Computed values

- Al3CoTi2 (space group R-3m, No. 166): DFT-r2SCAN formation energy from the elements -0.44 eV atom⁻¹
- TiPt2 (space group Cmcm): DFT (LDA) (remark: doubtful: it includes the strain energy of another functional's geometry) formation energy from the elements -0.88 eV atom⁻¹